First-principles data

orthorhombic TiSi (Pnma), boron interstitial (B(i)) by PBEsol + defect scattering theory (remark: not checked against measurements; only the initial slope, as a whole at.% may add far less) => residual resistivity in the dilute limit (averaged over directions) 29.7 μΩ cm per at.%
amorphous indium gallium zinc oxide with an atomic ratio of In:Ga:Zn = 5:1:6, O atom (neighbours In at 2.07 Å (which has 5 O), In at 2.16 Å (6 O), In at 2.20 Å (6 O)), defect-free quenched configuration #2 by DFT (r2SCAN) (remark: not checked against measurements; a learned potential made the glass) => initial-state O 1s binding-energy shift (relative to its element's mean in the defect-free film) -0.23 eV
Nb(CH3O)* + H* → Nb* + CH3OH* on NbSi2 (10-12), Si-terminated surface by rev-vdW-DF2 (remark: this method puts whole depositions too far uphill; the surface itself rearranges) => reaction energy (each species adsorbed separately) 1.84 eV
P42/nmc tetragonal ZrO2, In on 6.25% of cation sites, compensating O vacancies on 1.56% of O sites, Zr30In2O63 SQS supercell, one configuration, matched to the polar phase's (001) plane at -2% biaxial strain, own lowest-energy orientation by r2SCAN+rVV10 => effective coordination number of In 6.4, mean bond length of In 2.194 Å, effective coordination number of Zr 6.9, mean bond length of Zr 2.149 Å, effective coordination number of O 3.5, mean bond length of O 2.151 Å
CH4 on p(2×2)-O/Ir(111), 0.25 ML O in fcc hollows, molecular adsorption, coverage 0.98 nm⁻² by r2SCAN+rVV10 => shortest bond from adsorbate H to surface Ir 2.20 Å, largest change in C-H bond length on adsorption 0.023 Å
4L WS2 with the stacking sequence AbA-CaC-AcA-CaC, bottom-up stacking notation, uppercase anions by HSE06-D3(BJ) on r2SCAN+rVV10 geometries (remark: not checked against measurements) => electrostatic potential step (vacuum above minus below) 48.7 mV, out-of-plane 2D polarization (positive upward) 0.431 pC/m
InGaZnO4 in the amorphous state, reaction Ga-O + H2 → Ga-H + H-O of one molecule with one Ga-O bond, at one 2.11 Å bond picked as typical, with the attacked Ga bonded to 5 O, and the leaving O to 1 Zn, 2 In and 1 Ga at angles of 98°, 110° and 139° to the bond by r2SCAN+rVV10 (remark: this method missed its lab check on reaction energies; a learned potential made the glass; other bonds change too; the search is unsure in glasses with a metal; reducing the cations instead may be far more favourable) => free energy of reaction (each gas at 1 bar, 25 °C) 1.56 eV, free energy of reaction (each gas at 1 bar, 400 °C) 2.08 eV, free energy of reaction (each gas at 1 bar, 900 °C) 2.79 eV
InGaZnO4 (R3m) with Si on 25% of the Ga sites (3.1×10²¹ cm⁻³), crystal with Ga and Zn in separate layers, periodic array of neutral dopants, at the undoped r2SCAN lattice, no spin-orbit coupling by LAK on r2SCAN geometries (remark: not checked against measurements; the Fermi level is uncertain) => Fermi level above the conduction band edge 1.852 eV
gas-phase TiF2⁺ production via e⁻ + TiF2(NH3) → TiF2⁺ + NH3 + 2e⁻ by CCSD(T)//ωB97X-D3(BJ) (remark: not checked against measurements) => thermochemical threshold energy at 0 K 9.13 eV
amorphous Si3N4 with surface densities of 4.3 NH2 and 4.3 NH per nm², reaction Ru(dmbd)(CO)3 → Ru(dmbd)(CO)2* + CO (Ru(dmbd)(CO)3 = tricarbonyl(2,3-dimethylbutadiene)ruthenium) at a full inhibitor layer of acetic acid (bound by AcOH + NH2* → C2H3O2* + NH3; 4.3 per nm²), supercell area 1.16 nm², p_gas = 10 Pa by transition-state theory on r2SCAN+rVV10 (remark: not checked against measurements; a spectator ligand has slipped on or left its metal; its edge-sharing tetrahedra may be unusually reactive; one patch of a glass that a learned potential made; the slab has a lower form; with estimated vibrations) => log10 of the prefactor of the reaction from the adsorbed state in s⁻¹ (250 °C) 14.2, log10 of the rate constant of the reaction from the adsorbed state in s⁻¹ (250 °C) -11.9
Ru (0001), bare, hexanethiol adsorbed, supercell area 1.01 nm², p_gas = 10 Pa by transition-state theory on rev-vdW-DF2//r2SCAN+rVV10 (remark: this method missed its lab check on desorption) => log10 of the equilibrium fractional coverage by the intact molecule, ignoring reactions (250 °C) 0.0
a stack of amorphous Al2O3 between TaN(001) electrodes with 4.8 more O per nm², interface 1 by DFT (r2SCAN) (remark: one small model of the interface; the same calculation in HSE06 failed its lab check on electron barriers) => hole barrier from the Fermi level to the oxide's VBM 3.16 eV